First-principles data

The band of the N-H stretch of hydrogen-bonded NH bonded to two Si (2 modes per cell) at the reacting site before the step O-H* + HfCl4 → O-HfCl3* + HCl on OH/NH-terminated β-Si3N4(0001) (6.0 OH nm⁻², 6.0 NH nm⁻²) (A_cell = 1.5 nm²) was studied in rev-vdW-DF2 (remark: such values missed their lab check in r2SCAN+rVV10), where its intensity-weighted centroid of the harmonic frequencies equals 3278 cm^-1.
The band of the O-H stretch of hydrogen-bonded OH bonded to Hf and Si (one mode per cell) at the reacting site before the step O-H* + O-HfI3* → (O)2HfI2* + HI (earlier: HfI4 binds at O-H and loses I as HI) on amorphous SiO2 with 4.1 OH per nm² (1.5 nm² cell) was studied in r²SCAN+rVV10 (remark: such values missed their lab check in r2SCAN+rVV10; one small patch, and a learned potential made the glass), where its harmonic normal-mode frequency equals 3431 cm^-1 and its harmonic frequency of the deuterated isotopologue (D replacing H) equals 2498 cm^-1.
Within DFT-PBEsol, the band of the scissor of NH2 bonded to two Hf (2 modes per cell) at the reacting site before the step N-H* + MoO2Cl2 → N-MoO2Cl* + HCl on aminated monoclinic HfO2(001) with surface densities of 3.8 bridging NH2/nm² and 3.8 bridging OH/nm² (A_cell = 1.1 nm²) (remark: such values missed their lab check in r2SCAN+rVV10) is found to have an intensity-weighted centroid of the harmonic frequencies of 1488 cm^-1.
Within rev-vdW-DF2, the band of the C-C stretch of CH3 bonded to C (mixed with the rock of CH3 bonded to C; the higher in wavenumber of 2 such; one mode per cell) at the reacting site after the step N-H* + Hf(NEtMe)4 → N-Hf(NEtMe)3* + HNEtMe on Si(100)-(2×1) surface made up of H–Si–Si–NH2 dimers with all NH2 groups on one side of the row (A_cell = 1.2 nm²) (remark: the product may have lower forms) is found to have a harmonic normal-mode frequency of 1035 cm^-1.